First-principles data

At the r2SCAN level, Ge<sub>6</sub>Se<sub>5</sub> (#12) shows a mean distance from the Ge site to its 5 nearest neighbours of 2.817 Å.

According to PBEsol, Hf<sub>2</sub>ZrGeO<sub>8</sub> (#6) has a mean distance from the Ge site to its 5 nearest neighbours of 1.868 Å.